Simulation summary

F2 adsorbed on fluorinated wurtzite ZnO(10-10), with 11.9 F per nm² (coverage 0.75 per nm², intact) was studied in r²SCAN+rVV10 (remark: the surface is metastable, as it has a lower form; at best metastable, as a reacted form is lower in r2SCAN+rVV10), where its deformation energy of the surface equals 0.02 eV, its deformation energy of the adsorbate equals 0.00 eV, its interaction energy of the deformed adsorbate and surface equals -0.31 eV, its nonlocal dispersion term of the adsorption energy equals -0.13 eV, its zero-point energy change on adsorption equals 0.02 eV and its highest harmonic wavenumber of the adsorbate equals 953 cm-1.
cleavage of the Ge(SiH3)–H bond in gas-phase GeH(SiH3) was studied in ωB97M-V//ωB97X-D3(BJ) (remark: not checked against measurements), where its bond dissociation energy at 0 K equals 2.88 eV.
The reaction NH3(g) → NH2* + H* (dissociative adsorption; NH2 goes to the Si atom and H to the Ge atom) at neighbouring atoms of two dimers in one row (bare Si and bare Ge) on clean Si(001)-(2×1) (2.36 nm² cell) was studied in RPBE//r²SCAN+rVV10 (remark: not checked against measurements; a state with two lone dangling bonds may have a lower, spin-polarized form), where its reaction energy (from the separated reactants to the product) equals -0.88 eV.
The complex formed by a N dopant on an O site and a vacant O site in C-type scandium(III) oxide (in the lowest form on its migration path) was studied in HSE06 (remark: a rival form or path lies close; not checked against measurements), where its relaxation volume (charge +1, Fermi level at the valence band top) equals 3.8 Å³ and its relaxation volume (charge +1, Fermi level at the conduction band bottom) equals 5.1 Å³.
Within rev-vdW-DF2 on r²SCAN+rVV10 geometries, the reaction Zr-O + H2O → Zr-OH + H-O of one molecule with one Zr-O bond in a-Zr2Al2O7 (at one 2.23 Å bond picked for a low transition state, with the attacked Zr bonded to 7 O, and the leaving O to 3 Zr at angles of 87° and 146° to the bond) (remark: the same calculation in r2SCAN+rVV10 missed its lab check on reaction energies; a learned potential made the glass; other bonds change too; the search is unsure in glasses with a metal; the molecule falls apart with no barrier) is found to have a reaction energy (from the free gas and the empty glass, negative if favourable) of -0.80 eV.
Within RPBE on rescaled rev-vdW-DF2 geometries, Ga in place of one Si atom in the top plane of the Si-terminated hexagonal MoSi2(10-11) surface (remark: the same calculation in rev-vdW-DF2 missed its lab check on pure metals) is found to have a substitution energy (Ga taken from gaseous GaH3 minus 3/2 H2, Si returned to solid Si) of -1.13 eV and a segregation energy (from the like site 4.5 Å deep, negative if this site is favored) of -0.55 eV.
ferroelectric orthorhombic (Pca2_1) HfO2 with 1.56% uncompensated oxygen vacancies (per O site) ((001) film at -2% biaxial strain, Hf32O63 cell, uniform polarization reversal through the tetragonal structure) was studied in HSE06 on r²SCAN+rVV10 geometries (remark: not checked against measurements), where its switching barrier equals 77.9 meV per formula unit.
An In atom (bonded to 6 O; 3.39 Å from the defect) at an O vacancy (charge 0; the missing O was bonded to 1 In, 1 Ga and 1 Zn; nearest metals Zn at 1.7 Å, In at 1.8 Å, Ga at 2.4 Å, Zn at 2.9 Å and In at 3.2 Å) in amorphous In-Ga-Zn-O (In:Ga:Zn = 2:1:2) was studied in LAK on r²SCAN geometries (remark: such values missed their lab check, which had only other elements; a learned potential made the glass), where its quadrupole coupling C_Q of ¹¹⁵In equals -190 MHz.
Within transition-state theory on rev-vdW-DF2//r²SCAN+rVV10, the reaction [C4H9S]* + HfCp(NMe2)3 → NMe2* + [C4H9S]Hf(C5H5)(NMe2)2 (HfCp(NMe2)3 = (cyclopentadienyl)tris(dimethylamido)hafnium) at a full inhibitor layer of butanethiol (bound by BuSH → C4H9S* + ½ H2; 5.7 per nm²), less one molecule per cell, on clean (0001) surface of ruthenium (1.57 nm² cell, gas at 10 Pa) (remark: not checked against measurements; from a constrained structure, not a true saddle; the final products' energy is unknown; with estimated vibrations) is found to have a log10 of the net rate per site in s⁻¹, ignoring competing reactions (150 °C) of -62.4, a log10 of the net rate per site in s⁻¹, ignoring competing reactions (250 °C) of -51.8 and a log10 of the net rate per site in s⁻¹, ignoring competing reactions (350 °C) of -44.6.
Within scalar-relativistic r²SCAN, an isolated system of one neutral boron atom and one neutral sulfur atom (lowest electronic state found) is found to have a highest occupied orbital energy (0.07 Å apart) of -2.71 eV, a highest occupied orbital energy (0.1 Å apart) of -2.80 eV, a highest occupied orbital energy (0.125 Å apart) of -2.66 eV, a highest occupied orbital energy (0.15 Å apart) of -2.61 eV, a highest occupied orbital energy (0.2 Å apart) of -2.53 eV and a highest occupied orbital energy (0.25 Å apart) of -1.18 eV.
A Ga atom (neighbours O at 1.82, 1.82 and 1.83 Å; H at 1.63 Å; nearest metal Zn at 2.66 Å; 1.63 Å from the defect) at interstitial H (charge -1; as H on metal; nearest metals Ga at 1.6 Å, Zn at 1.7 Å, In at 3.3 Å, Ga at 3.4 Å and In at 3.4 Å) in low-density non-crystalline InGaZnO4 (mass density 5.24 g/cm³) was studied in HSE06 ΔSCF on r²SCAN geometries (remark: not checked against measurements; a learned potential made the glass; usually not the lowest form at this charge; without the cell's charged background, about 0.2 eV higher per unit of positive charge), where its core-level Ga 2p binding-energy shift (relative to its element's mean in the defect-free film) equals -0.04 eV.
Within PBEsol on HSE06 geometries, the complex formed by a N dopant on a C site and a vacant C site in 4H-carborundum (4H polytype, charge 0, spin 1/2, on the hexagonal site of C and the quasi-cubic site of C, about Cs symmetry, nucleus: Si with 4 C at 1.88 to 1.91 Å, 3.11 Å from the atom with the most spin, mean of 2 alike) is found to have a net spin on the atom (in its Voronoi cell) of 0.007 electrons.
an isolated pair of neutral H and K atoms (lowest electronic state found, classical scattering by the repulsive part of the potential, by centre-of-mass energy) was studied in scalar-relativistic PBE0 (remark: not checked against measurements), where its momentum-transfer cross section (at 100 eV) equals 0.833 Å², its momentum-transfer cross section (at 300 eV) equals 0.344 Å², its momentum-transfer cross section (at 1000 eV) equals 0.0967 Å² and its momentum-transfer cross section (at 3000 eV) equals 0.0251 Å².
Within r²SCAN on r²SCAN+rVV10 geometries, an O atom (in C2H3O; bonded to C, and to Si of the surface) of reacted acetic acid (split into C2H3O (on Co and Si) and OH (on Si)) on clean CoSi2(111) surface with Si–Co–Si trilayer termination (coverage 0.91 per nm²) (remark: other products may be lower) is found to have a Bader charge of O (ground state) of -1.33 e, a Bader charge of O (with the core hole, counting its charge) of -0.83 e and an adsorbate's gain of Bader electrons with the core hole (which overstates the charge transfer) of 0.70.
MnO(OH)2 → MnO(OH) + OH (gas phase) was studied in ωB97M-V//ωB97X-D3(BJ) (remark: not checked against measurements; spin-contaminated), where its bond dissociation energy at 0 K equals 3.12 eV.
Within r²SCAN-D4//ωB97X-D3(BJ), the dipolar dissociation (DD) channel e⁻ + IrOF3 → F⁻ + [IrOF2]⁺ + e⁻ (gas phase) (remark: not checked against measurements) is found to have a thermochemical threshold energy at 0 K of 10.23 eV.